Task: estimate the r2SCAN molecular dynamics result for the recoil ejection of MoF2 from the surface of F/Mo(110) at a coverage of 4.8 atoms/nm² (MoF2 incl. shared ligands, outward surface-normal recoil of 10.04 eV (one trajectory), 10 Mo-Mo and 4 F-Mo surface bonds, Mo 1.37 Å below the top atom, 0.84 nm² cell, 0 K).
Answer: maximum retarding force on the recoiling MoF2 fragment 5.37 eV/Å, height gain of the MoF2 at peak restoring force 0.790 Å, angle between the MoF2 velocity and the surface normal at the moment of escape 9 degrees, lateral kinetic energy of MoF2 as it clears the surface 0.02 eV, ro-vibrational KE of MoF2 upon detachment from the surface 0.45 eV and slab KE as the MoF2 fragment clears the surface 0.74 eV

Task: estimate the DD-PBE0 result for O vacancy in amorphous Al–Sn–Zn–O with a cation ratio Al:Sn:Zn of 1:2:4 (remark: a learned potential made the glass; not checked against measurements).
Answer: σ over sites of the lowest single-hop barrier for vacancy migration, charge +2 0.40 eV

Q: What does RPBE on rescaled rev-vdW-DF2 geometries give for Cu substituting for one Ti atom at a depth of 3.1 Å in Si/Ti-terminated TiSi(210) (b < c < a setting) (remark: the same calculation in rev-vdW-DF2 missed its lab check on pure metals)?
A: The formation energy of substitutional Cu on the Ti site (referenced to the elemental solids) is 2.59 eV and the segregation energy E_seg with respect to the same type of site at a depth of 5.1 Å (negative if this site is favoured) is -0.16 eV.

Q: What does GGA-PBEsol give for germanium nitride in P6_3/m, hexagonal (β-Si3N4 structure)?
A: The a-axis lattice constant is 8.053 Å and the unit cell dimension c is 3.083 Å.

Q: What does r²SCAN give for a Zn atom (bonded to 4 O; 3.58 Å from the defect) at an O vacancy holding two H (charge 0; as two H on metals; the missing O was bonded to 2 Ga and 1 Zn; nearest metals Ga at 1.7 Å, Ga at 2.9 Å, Ga at 3.1 Å, Zn at 3.6 Å and Ga at 3.7 Å) in gallium zinc oxide (amorphous, 1 Ga per 1 Zn) (remark: such values missed their lab check; a learned potential made the glass; includes a lasting rearrangement of the glass)?
A: The nuclear quadrupole coupling constant C_Q of ⁶⁷Zn is 11.0 MHz and the electric field gradient asymmetry parameter is 0.34.

Task: estimate the HSE06 ΔSCF on r2SCAN+rVV10 geometries result for a surface Hf atom (bonded to 6 O, and to O of the adsorbate; 3.3 Å below the adsorbate-free surface's top heavy atom) beside intact adsorbed tBuOH on amorphous HfO2 with 6.7 OH per nm² (coverage 0.84 per nm²) (remark: its lab check passed, but had no case like this; one small patch, and a learned potential made the glass; its calibration, in a metal, may not carry over; less sure for a transition metal in a compound).
Answer: Hf 4f7/2 BE (vs. E_vac of the adsorbate-free surface, one-point calibration to experiment) 20.81 eV

Task: estimate the HSE06-D3(BJ)//r2SCAN+rVV10 result for the reaction O-AlMe(OiPr)* + H2O → O-Al(OH)(OiPr)* + CH4 (co-reactant's ligand exchange; following O-H* + AlMe2(OiPr) → O-AlMe(OiPr)* + CH4; the grafted Al is bonded to two O of the surface) on hydroxylated monoclinic-phase ZrO2(-111) at 4.5 bridging OH per nm² (periodic cell with a 1.33 nm² cross section).
Answer: calculated thin-slab band gap including surface states before the reaction 5.49 eV, E_HOMO − E_vac of the slab before the reaction step -7.16 eV, vacuum-referenced LUMO level of the slab prior to the reaction -1.67 eV, calculated thin-slab band gap with surface states for the activated complex 5.53 eV, calculated E_gap (thin slab, incl. surface states, after reaction, any gas product removed) 5.53 eV and energy of the slab's highest occupied state with respect to vacuum after reaction and desorption of any gaseous byproduct -6.88 eV

Task: estimate the DD-PBE0 on HSE06 geometries result for Pt substituting for Ge in argutite (germania) (charge +1, spin 1/2, about D2h symmetry, nucleus: Ge with 6 O at 1.85 to 1.92 Å, 3.48 Å from the atom with the most spin, mean of 4 alike) (remark: the isotropic part lacks core polarization).
Answer: ⁷³Ge isotropic HF parameter a 2.03 MHz and uniaxial part (A∥ − A_iso)/2 of the Ge-73 hyperfine tensor -0.05 MHz

Q: What does G0W0@ωB97X-D3(BJ)//ωB97X-D3(BJ) give for gaseous BaH (name: barium monohydride) (remark: not checked against measurements)?
A: The ionisation energy of occupied level 1, counted from the highest, degenerate levels grouped is 4.9 eV, the ionisation energy of occupied level 2, counted from the highest, degenerate levels grouped is 7.6 eV and the ionisation energy of occupied level 3, counted from the highest, degenerate levels grouped is 7.8 eV.

Q: What does r²SCAN give for a Zn atom (neighbours O at 1.89, 1.91 and 2.06 Å; H at 1.66 Å; nearest metal In at 2.88 Å; 1.66 Å from the defect) at an O vacancy with one H 3.4 Å away (charge -1; as H on metal; the missing O was bonded to 3 In and 1 Zn; the metals nearest to the vacant site are Ga at 1.6 Å, In at 1.7 Å, In at 2.4 Å, Zn at 3.0 Å and In at 3.6 Å) in a-In–Ga–Zn–O with cation ratio In:Ga:Zn = 2:1:1 (remark: not checked against measurements; a learned potential made the glass; metals trap two of the electrons, and in HSE06 such forms are almost never as stable as charge +1; without the cell's charged background, about 0.2 eV higher per unit of positive charge; with the core hole its sign may differ)?
A: The initial-state chemical shift of the Zn 1s binding energy from its mean in the defect-free film is 0.55 eV and the initial-state ΔBE(Zn 1s) vs. the same atom without the defect is 0.66 eV.

Task: estimate the optB88-vdW//rev-vdW-DF2 result for the reaction NiCp2* → Ni(Cp)* + (Cp)* on Ni/Si-terminated NiSi(111) precovered with 5.2 Cl per nm² (simulation cell of 1.54 nm² in the surface plane) (remark: the same calculation in rev-vdW-DF2 missed its lab check on clean surfaces' barriers; the layer rearranges into a higher form than its reference, and a lower one may exist; the search may have missed a lower arrangement of the layer; DFT didn't follow the whole path).
Answer: reaction barrier measured from the adsorbed reactant 1.47 eV

Q: What does HSE06 ΔSCF give for a C atom (bonded to 3 Si at 1.79 to 1.83 Å; 0.0 Å from the defect's centre; 0.9 Å into the 4H-SiC from the interface at the C face (000-1) of 4H-SiC) at a C dangling bond (backed by three Si) (charge -1; 0.9 Å into the 4H-SiC from the interface at the C face (000-1) of 4H-SiC) in a stack of nitrided SiO2 on the polar faces of 4H-SiC (remark: atoms' shifts narrowly missed their lab check; one small model of the interface)?
A: The XPS binding-energy shift of C 1s from the same atom's defect-free value is -2.31 eV.

Q: What does r²SCAN give for Re substituting for Zr in HZO in Cmmm, orthorhombic (remark: the spin is unsure)?
A: The number of unpaired electrons (q = +3) is 0.0, the number of unpaired electrons (q = +2) is 1, the number of unpaired electrons (q = +1) is 2, the number of unpaired electrons (q = 0) is 3, the number of unpaired electrons (q = -1) is 2 and the number of unpaired electrons (q = -2) is 1.

Q: What does r2SCAN+rVV10 give for a surface W atom (bonded to H and 10 W, and to C of the adsorbate; level with the adsorbate-free surface's top heavy atom; one of 4 alike) beside the adsorbed product of the step AlMe2* → AlMe* + Me* (earlier: AlMe3 monomer dissociates at its bond to Me) on bare W(110) (coverage 0.88 per nm²) (remark: the product may have lower forms)?
A: The r(W-H) is 2.22 Å, the min. W-W bond distance is 2.69 Å, the longest W–W bond length is 3.17 Å and the surface–adsorbate W–C bond length is 2.43 Å.

Q: What does PBEsol on r2SCAN geometries give for amorphous Ru46W28N26 with one W atom replaced by Pd (sample mean, one value per site) (remark: not checked against measurements; a learned potential made the glass; only 2 sites gave a value; sites were chosen for an easy hop of the host's atom)?
A: The E_bind to an adjacent W vacancy (> 0 for attraction) is -0.10 eV.

Q: What does HSE06 on r2SCAN geometries give for an O atom (bonded to 3 Ga; 3.89 Å from the defect) at interstitial H (charge +1; as a hydroxyl; nearest metals Ga at 2.4 Å, Ga at 2.5 Å, Ga at 2.8 Å, Ga at 3.0 Å and Ga at 3.1 Å) in Ga2O3 with an amorphous structure (remark: such values missed their lab check; a learned potential made the glass; includes a lasting rearrangement of the glass)?
A: The ¹⁷O quadrupole coupling constant (C_Q) is 6.19 MHz.

Task: estimate the ωB97M-V/SMD//B3LYP-D4 result for the aqueous cleavage of the Si-O bond of Si(OH)F2-OSi(OH)3 (a cluster model of SiO2) by F⁻ with NH4⁺ (3 further explicit waters, etchant at 1 mol/L, its parts already together, associative path) (remark: this method missed its lab check).
Answer: maximum Gibbs energy rise from the reactants or any minimum to a later transition state at 25 °C 67.1 kJ/mol and log10 k (Eyring, per bond, k in s⁻¹, 25 °C, 1 M preassociated etchant) 1.0

Task: estimate the GGA-PBEsol result for a single W adatom on Ru(0001) with 0.25 ML Mg substituted into the top layer (remark: the added element's arrangement is assumed).
Answer: minimum adatom–Ru distance at the TS of the lowest-barrier hop 2.19 Å, height above the topmost atom of the clean surface at the saddle point of the lowest-barrier hop 1.09 Å, net atomic charge from Bader analysis at the saddle of the easiest hop 0.12 e and size of the adatom's Hirshfeld spin moment at the activated state of the easiest hop 0.00 μB

Q: What does r2SCAN+rVV10 give for the reaction Ca(CO)* + 2 F* → Ca vacancy + CaF2(CO)(g) at a top Ca atom (originally bonded to 7 F) on CaF2(111) (1.52 nm² cell) (remark: not checked against measurements)?
A: The desorption energy (E_des) of the etch product is 6.41 eV.

Q: What does r²SCAN give for an O atom (bonded to 1 In and 2 Ga at 1.86 to 2.15 Å) in indium gallium oxide (amorphous, 1 In per 5 Ga) (pristine structure from quench run 7) (remark: such values missed their lab check; a learned potential made the glass)?
A: The ¹⁷O quadrupole coupling constant (C_Q) is 6.19 MHz and the electric field gradient asymmetry parameter is 0.36.

Task: estimate the transition-state theory with Eckart tunneling on PW6B95-D3(BJ)//ωB97X-D3(BJ) result for the gas-phase ligand exchange NbH3Cp2 + AlCl3 → NbH3CpCl + AlCpCl2 (remark: not checked against measurements; the pair may be trapped as a complex).
Answer: common logarithm of the high-pressure limiting rate coefficient in cm³ molecule⁻¹ s⁻¹ at 100 °C -25.4, common logarithm of the high-pressure limiting rate coefficient in cm³ molecule⁻¹ s⁻¹ at 200 °C -22.7, common logarithm of the high-pressure limiting rate coefficient in cm³ molecule⁻¹ s⁻¹ at 300 °C -21.3 and common logarithm of the high-pressure limiting rate coefficient in cm³ molecule⁻¹ s⁻¹ at 400 °C -20.3

Task: estimate the r2SCAN-D4//ωB97X-D3(BJ) result for dissociative electron capture by gaseous Fe(CO)3(PF3) to form the Fe(CO)3⁻ anion and neutral PF3 (remark: not checked against measurements; a ground state's spin is unsure).
Answer: thermochemical onset at 0 K -0.38 eV

Task: estimate the rev-vdW-DF2 result for H2O adsorbed on Rh(100) (remark: this method missed its lab check).
Answer: energy of adsorption (negative = exothermic) -0.52 eV

Task: estimate the LC-ωPBE-D3(BJ)/SMD//B3LYP-D4 result for the aqueous reaction H2O + Sc(OH)2(NHScF(OH)(H2O))(H2O) → Sc(OH)2(NH2)(H2O) + ScF(OH)2(H2O) (undissociated molecules at 1 mol/L in pure water, no explicit solvent) (remark: checked against only a few measurements).
Answer: Gibbs free energy of reaction at 25 °C -46.0 kJ/mol

Q: What does r²SCAN give for H at an interstitial site paired with P substituting for Si in low quartz (silica) (total magnetization (μB): 0 for q = 0, 1 for q = -1) (remark: one charge is never the lowest (negative U); such values missed their lab check)?
A: The E_rel (q = 0, from the q = -1 geometry) is 2.28 eV.

Q: What does PBEsol with a finer k-mesh on r2SCAN+rVV10 geometries give for the Fe(001)/P4mm-BaTiO3(001)/Fe(001) junction in short circuit (16 cation planes thick, ending in TiO2 below and BaO above, bcc Fe strained to fit the film, abrupt single-domain model, polarized away from the top interface, reached by spontaneous reversal from the opposite polarity) (remark: the same calculation in HSE06 missed its lab check; carriers spilled into the film in r2SCAN+rVV10, so barriers and fields reflect a pinned band edge, not the interface)?
A: The n-type SBH (polarization away from the interface) is -0.05 eV, the electron barrier height for polarization directed toward the interface is -0.12 eV, the hole Schottky barrier height with polarization pointing away from the interface is 1.88 eV and the p-type SBH (polarization into the interface) is 1.94 eV.

Q: What does harmonic transition-state theory on optB88-vdW//rev-vdW-DF2 give for the reaction Al(N(CH3)2)2(CH3)* → Al(N(CH3)2)(CH3)* + N(CH3)2* on Al-terminated Al3Ti(110) precovered with 8.6 C per nm² (1.4 nm² cell) (remark: the same calculation in rev-vdW-DF2 missed its lab check on clean surfaces' barriers; the layer has a lower arrangement that the search missed; the surface itself rearranges; counts from the reactant's rearranged layer; may include a further rebuilding of the surface; any barrier to entering the layer is left out)?
A: The log10(reaction probability per collision from the gas) at 300 °C, site blocking by the layer ignored is 0.0.

Q: What does optB88-vdW on rev-vdW-DF2 geometries give for an ordered monolayer of the alcohol C12H26O (R-OH → RO* + H*, R = dodecyl, H* on a surface anion) on bare tetragonal SrTiO3(001), TiO2-ended (4.95 molecules per nm², 3 per cell) (remark: this kind of calculation missed its lab check; such changes were mostly too negative; protons moved, so the layer isn't quite the equation's product)?
A: The ΔΦ (vacuum level shift, no band bending) is -1.17 eV.

Task: estimate the r²SCAN result for a Zn atom (bonded to 3 O; 3.50 Å from the defect) at an O vacancy holding one H (charge -1; as H on metal; the missing O was bonded to 2 Ga and 1 Zn; nearest metals Ga at 1.4 Å, Zn at 1.9 Å, Ga at 2.3 Å, Ga at 3.0 Å and Zn at 3.4 Å) in InGaZnO4 with an amorphous structure (remark: not checked against measurements; a learned potential made the glass; it may ionize in a larger cell; metals trap two of the electrons, and in HSE06 such forms are almost never as stable as charge +1; without the cell's charged background, about 0.2 eV higher per unit of positive charge; with the core hole its sign may differ).
Answer: initial-state chemical shift of the Zn 1s binding energy from its mean in the defect-free film 0.67 eV and initial-state ΔBE(Zn 1s) vs. the same atom without the defect -0.13 eV

Task: estimate the r²SCAN result for an O atom (bonded to 2 In, 1 Ga and 1 Zn; 3.31 Å from the defect) at an O vacancy (charge +2; the missing O was bonded to 2 Ga and 1 Zn; nearest metals Ga at 1.9 Å, Zn at 2.1 Å, Ga at 2.6 Å, Ga at 3.4 Å and Ga at 3.4 Å) in a-In–Ga–Zn–O with cation ratio In:Ga:Zn = 1:4:1 (remark: such values missed their lab check; a learned potential made the glass; includes a lasting rearrangement of the glass).
Answer: ¹⁷O quadrupole coupling constant (C_Q) 4.78 MHz and electric field gradient asymmetry parameter 0.40

Task: estimate the HSE result for a substitutional O impurity paired with a substitutional B impurity in carbon in Fd-3m, cubic (lowest-energy configuration for each charge state) (remark: the spin is unsure).
Answer: lowest eigenvalue of the elastic dipole tensor in charge state -1, with the Fermi level at the VBM (positive for lattice expansion) 1.5 eV, middle of the three eigenvalues of the elastic dipole P, charge state q = -1, Fermi level pinned at the VBM, P > 0 for expansion 23.3 eV and largest principal elastic dipole component, q = -1, Fermi level referenced to and set at the VBM (positive sign for lattice dilation) 23.8 eV

Task: estimate the transition-state theory on r2SCAN+rVV10 with PBEsol's prefactor result for a single Cu adatom on Ta(110) with 0.25 ML Mn substituted into the top layer (remark: not checked against measurements; the clean slab's structure differs between functionals; the added element's arrangement is assumed).
Answer: adatom hop rate per path along the easy diffusion direction at 25 °C 2000 s⁻¹, adatom hop rate per path along the easy diffusion direction at 100 °C 130000 s⁻¹, adatom hop rate per path along the easy diffusion direction at 250 °C 1.5e+07 s⁻¹ and adatom hop rate per path along the easy diffusion direction at 400 °C 2.2e+08 s⁻¹